orthorhombic RuCo2Ni2Al5 [Amm2], (010) surface plane, 8.0 Å thick film | GGA-PBEsol | surface energy γ: 2.23 J m-2
orthorhombic ZnGaNO [Pmc21], (010) surface plane, 5.6 Å thick film | SevenNet-0 (machine-learned potential) | surface energy γ: 1.04 J m-2
tetragonal CaMgSb [I4/mmm], (100) surface plane, 4.4 Å thick film | HISS (remark: doubtful: it includes the strain energy of another functional's geometry) | surface energy γ: 0.73 J m-2
rhombohedral In3GaP2Sb2 [R3m], (11-20) surface plane, 6.5 Å thick film | DFT-LDA (remark: doubtful: it includes the strain energy of another functional's geometry) | surface energy γ: 0.64 J m-2